compound & space group & system & method & remark & result \\
\hline
K$_{4}$Sb$_{2}$O$_{5}$ & No. 38 & - & DFT-PBE & - & a-axis lattice constant 6.451 Å; b-axis length 3.992 Å; length of lattice vector c 18.70 Å; calculated density 3.310 g/cc; average nearest-neighbour interatomic distance 2.251 Å; Sb–neighbour distance averaged over the 2 closest atoms 1.945 Å \\
Pd2Pt2SiGe3 & I4mm & - & rSCAN & - & average DOS within approximately ±0.4 eV of the Fermi level 0.210 states/eV per atom \\
NiCdAl$_{4}$ & No. 12 & - & WC & - & average DOS within approximately ±0.4 eV of the Fermi level 0.330 states/eV per atom \\
ordered Hf$_{0.25}$Ti$_{0.75}$O$_{2}$ & No. 6 & neutral O-site vacancy (site 2 of 8), 24-atom cell, chemical potentials of the pure elements & SevenNet-l3i5 (machine-learned potential) & - & energy of formation 6.10 eV \\
MoReS4 & Cm & - & PW91 & - & average DOS within approximately ±0.2 eV of the Fermi level 0.447 states/eV per atom \\
ε-CoSi & - & In incorporated on the Si sublattice, substitution level 1/16 & DFT-PBE & doubtful & net spin magnetisation per cell 0.403 Bohr magnetons; maximum spin magnetic moment on a single atom 0.041 Bohr magnetons \\
YScN2 & P4/mmm & (110) surface, 4.7 Å film & DFT (LDA) & doubtful: it includes the strain energy of another functional's geometry & surface energy γ 1.20 J/m² \\
TiTaC$_{2}$(11$\bar{2}$0) surface & No. 166 & 6.2 Å thin film & DFT-PBE & doubtful: it includes the strain energy of another functional's geometry & surface energy γ 3.57 J/m² \\